Simulation summary

## LiO₆Pb₂Sc in R3, No. 146, +0.8% strain applied along the [112̄0] axis
MACE-MPA-0 (machine-learned potential) results
strain energy per atom: 0.349 meV per atom
longitudinal stress in uniaxial tension (+) or compression (−): 1.078 GPa

## SrGaSi in P-6m2
r2SCAN results
resistivity–mean free path product in the basal plane: 16.82 10⁻¹⁶ Ω m²
ρλ along the c-axis: 35.01 10⁻¹⁶ Ω m²

## ZrTi3Si4 in Cm, +2% uniaxial strain along [100]
r2SCAN results
remark: without LO-TO splitting
highest optical phonon frequency at Γ: 466 cm⁻¹

## La4CuIn3 in Pmm2, +1% uniaxial strain along [010]
vdW-DF2 results
volume per atom: 33.7 A^3/atom

## In₂TaTi₃ in P4/mmm, No. 123, at p = 5 GPa
HSE06 results
volume per atom: 17.8 A^3/atom

## Au₄Ni₃Pt in R3̄m, No. 166
r2SCAN results
E_form: 0.15 eV atom⁻¹

## Be₃HgS₃Se in R3m, No. 160, +2% strain applied along the [112̄0] axis
vdW-DF2 results
strain energy per atom: 1.816 meV per atom
longitudinal stress in uniaxial tension (+) or compression (−): 1.570 GPa

## C15 LaPt₂ in Fd3̄m, No. 227
PBEsol results
density of states N(E) averaged over approximately EF ± 0.2 eV: 0.398 states/eV per atom